An O atom (bonded to 2 In and 2 Zn; to 2 In and 1 Zn without the defect; 3.52 Å from the defect) at an O vacancy (charge +2; the missing O was bonded to 3 In and 1 Zn; nearest metals In at 2.4 Å, In at 2.6 Å, Zn at 2.8 Å, In at 3.2 Å and Zn at 3.3 Å) in low-density amorphous InGaZnO$_4$ (5.24 g/cm³) was studied in HSE06 on r2SCAN geometries (remark: such values missed their lab check; a learned potential made the glass; includes a lasting rearrangement of the glass), where its ¹⁷O C_Q equals 2.16 MHz.